DFT results

| compound | symmetry | case | theory | calculated electronic band gap [eV] |
|---|---|---|---|---|
| B2NP | P-4m2 | +2% strain applied along the [001] axis | HSE03 | 1.23 |